r2SCAN predicts that Si2ON2 in Cmc21 has an orientationally averaged coefficient of linear thermal expansion αL at 300 K from fully quasiharmonic r²SCAN calculations of 1.1 ppm/°C and a proportion of the positive part of the thermal expansion coefficient α at 300 K cancelled by phonons with Grüneisen parameter γ < 0, from the r2SCAN functional of 35 %. As measured, it has a linear thermal expansion coefficient of 4.3 10⁻⁶/K (ceramic, 298 to 1273 K).